formula, symmetry, functional, remark, top optical phonon [cm⁻¹]
tetragonal Mg5PdIn, P4/mmm, SG4, without LO-TO splitting, 271